TaV2Ga [P4/mmm] by DFT-r2SCAN → bulk modulus 143 GPa